r²SCAN predicts that SrHF in P4/nmm, tetragonal has a magnetic moment of 0.00 Bohr magnetons per atom.
GGA-PBEsol predicts that LiCdInS2 in R3m, rhombohedral has a magnetic moment of 0.00 Bohr magnetons per atom.